r2SCAN meta-GGA run on In2NP (Cm), oxygen incorporated on the phosphorus sublattice (site 3 of 3), substituted fraction x = 1/9 finished: substitutional energy = -1.9 eV
r²SCAN+D3(BJ) run on PtTe (R-3m) finished: DOS near EF (about ±0.4 eV) = 0.420 states/eV per atom
PBEsol+DMFT run on Ca2Fe2Ge2N (C2/m) finished: maximum long-time d-shell magnetic moment in the paramagnetic phase = 0.266 μB, largest instantaneous d-shell magnetic moment = 1.820 μB
DFT (PBEsol) run on tetragonal strontium molybdate, titanium incorporated on the strontium sublattice, substituted fraction x = 1/8 (remark: doubtful: differences from other cells or methods may come from unequal k-meshes, smearings or other settings) finished: max. atomic spin moment ms = 0.907 μB
r2SCAN meta-GGA run on Br5CdClRbSb (P1) finished: θD from the mean sound velocity = 114.1 K
HSE06 hybrid DFT run on IGZO (R3m) finished: calculated largest energy gap near the Fermi level = 3.012 eV, calculated HOMO-LUMO energy gap ΔEHL = 3.012 eV [expt.: InGaZnO4 (R-3m): band gap = 3.5 eV (single crystal)]
r2SCAN meta-GGA run on CoGaRuTa (F-43m) finished: volume per atom = 14 Å³ per atom
HSE06+D3(BJ) run on S5SeSn2V (Cm), nanosheet, number of layers: 1 (remark: doubtful) finished: electron affinity = 6.1 eV